First-principles data

According to r2SCAN+U, BaCrF5 [P212121, No. 19] has a bulk modulus K of 49 GPa.

At the DFT (r2SCAN) level, Ta4CrMn3 [P4/mmm] shows a N_5d(E_F) of Ta in states/(eV·Ta atom) of 0.14, a N_3d(E_F) of Cr in states/(eV·Cr atom) of 0.63 and a N_3d(E_F) of Mn in states/(eV·Mn atom) of 0.26.

At the r2SCAN+rVV10 level, Br4InTl3 [I4/mmm, No. 139] shows an electron effective mass m* of 0.31 m₀.

According to r2SCAN+rVV10, Au3Sb4Sm3 [I-43d, No. 220] has a conduction-band density-of-states effective mass of 0.44 m₀, an effective density of states for electrons at T = 300 K of 7.3e+18 cm⁻³, an energy distance from the lowest conduction band to the next of 0.00 eV, an effective mass of holes of 1.3 m₀, a density-of-states mass m_d* for holes of 7.3 m₀ and an effective density of states in the valence band at 300 K of 5e+20 cm⁻³.